Computed values

When bis(ethylbenzene)molybdenum adsorbed on a-HfO₂ with a surface OH coverage of 6.7 per nm² (1.19 nm² cell, gas at 10 Pa) is calculated with transition-state theory on ωB97M-V//r2SCAN+rVV10 (remark: not checked against measurements; crowded by its periodic images; one patch of a glass that a learned potential made), the log10 of the equilibrium fractional coverage by the intact molecule at 250 °C, ignoring reactions is -0.3.
We ran r2SCAN+rVV10 on MoO2Cl2 adsorbed on a full inhibitor layer of butanethiol (bound by BuSH → C4H9S* + ½ H2; 5.6 per nm²) on TiN(100) (clean surface) (1.78 nm² cell) (remark: not checked against measurements; the reference layer relaxed to a lower form) and found that its energy change on adsorption of the intact molecule (negative if bound) is -0.38 eV.